DFT results

According to DFT (PBEsol), monoclinic Zn₅CdS₄Te₂ (space group No. 8) has a Debye characteristic temperature from elastic data of 268.8 K. According to DFT (PBEsol), tetragonal Al₂GaScN₄ (space group No. 99) has a Debye characteristic temperature from elastic data of 914.8 K.